DFT results

RPBE//PBE0-D3(BJ) run on the gas-phase reaction Si(CH3)3(N(C(CH3)(NCH3))(CH3)) → Si(CH3)(N(C(CH3)(NCH3))(CH3)) + C2H6 (remark: not checked against measurements) finished: reaction enthalpy ΔrH at T = 298 K = 106.8 kJ/mol
ωB97M-V//ωB97X-D3(BJ) run on formation of Al(N(CH₃)₂)(CH₃)₂ and SiH₃Cl from Al(CH₃)₂Cl and SiH₃N(CH₃)₂ by gas-phase ligand exchange (remark: not checked against measurements) finished: enthalpy change of the reaction at 298 K = 34.0 kJ/mol, ΔrG(100 °C, 1 bar) = 43.5 kJ/mol, ΔrG(200 °C, 1 bar) = 46.1 kJ/mol, ΔrG(300 °C, 1 bar) = 48.6 kJ/mol, ΔrG(400 °C, 1 bar) = 51.1 kJ/mol
r²SCAN-D4//ωB97X-D3(BJ) run on gas-phase silylation Rh(C2H4)2(acac) + SiH4 → Rh(C2H4)2(SiH3) + Hacac, Hacac: acetylacetone (enol), acac: acetylacetonate (remark: not checked against measurements) finished: enthalpy change of the reaction at 298 K = 69.0 kJ/mol
ωB97M(2)//PBE0-D3(BJ) run on gas-phase reaction SiEt4 + H2O → SiEt3(OH) + C2H6 finished: reaction enthalpy ΔHr at T = 298 K = -103.0 kJ/mol
PBE0-D3(BJ) run on gas-phase reaction SiMe(OMe)3 + HF → SiMeF(OMe)2 + MeOH (remark: not checked against measurements) finished: reaction enthalpy ΔHr at T = 298 K = -41.6 kJ/mol, ΔrS(298 K, 1 bar) = 22 J/(mol K)
r²SCAN-D4//ωB97X-D3(BJ) run on protonolysis reaction Rh(CH₂CHCH₂)₃ + CH₃CH(CH₃)OH → Rh(CH₃CH(CH₃)O)(CH₂CHCH₂)₂ + CH₃CHCH₂ in the gas phase (remark: the same calculation in ωB97M-V missed its lab check on transition metals' reaction enthalpies) finished: enthalpy change of the reaction at 298 K = 51.3 kJ/mol
r²SCAN-D4//ωB97X-D3(BJ) run on abstraction SiH₃N(CH₃)₂(g) + CH₃(g) → SiH₃N(CH₂)(CH₃)(g) + CH₄(g) finished: enthalpy change of the reaction at 298 K = -55.1 kJ/mol
r²SCAN-D4//ωB97X-D3(BJ) run on gas-phase oxidative-addition pathway from Ni(PF₃)₃ + SiH₂Cl₂ to NiH(SiHCl₂)(PF₃)₃ (remark: the same calculation in ωB97M-V missed its lab check on transition metals' reaction enthalpies; the bond is only partly broken in the product) finished: enthalpy change of the reaction at 298 K = -89.4 kJ/mol
optB88-vdW//PBE0-D3(BJ) run on gas-phase reaction AlBrCl2 → AlCl2 + Br (remark: not checked against measurements) finished: reaction enthalpy ΔrH at T = 298 K = 389.6 kJ/mol
optB88-vdW//PBE0-D3(BJ) run on gas-phase reaction SiI3N(C(CH3)(NCH(CH3)2))(CH(CH3)2) → SiI3N(C(CH3)(NCH(CH3)2))(CHCH3) + CH3 (remark: not checked against measurements) finished: reaction enthalpy ΔrH at T = 298 K = 296.5 kJ/mol
ωB97M(2)//PBE0-D3(BJ) run on the gas-phase reaction Rh(CH2CHCHCH2)Cp → Rh(CH2CHCHCH2) + Cp (remark: not checked against measurements; far from the other functionals) finished: reaction enthalpy ΔrH at T = 298 K = 477.8 kJ/mol
ωB97M(2)//PBE0-D3(BJ) run on the gas-phase reaction HN(CH3)2 → CH3NHCH2 + H (remark: not checked against measurements) finished: reaction enthalpy ΔrH at T = 298 K = 385.6 kJ/mol